DFT results

Task: estimate the r2SCAN meta-GGA result for MgZr4Rh5 (space group P4/mmm).
Answer: near-Fermi-level density of states (DOS, window half-width ≈ 0.2 eV) 0.786 states/eV per atom